First-principles data

- Cu segregated to the Σ11 (113)[11̄0] symmetric tilt GB in face-centred cubic Al, 1.08 solute atoms per nm²: r2SCAN (remark: this method missed its lab check) most negative segregation energy among the sites, from the most stable site in bulk Al (negative = attractive) -0.05 eV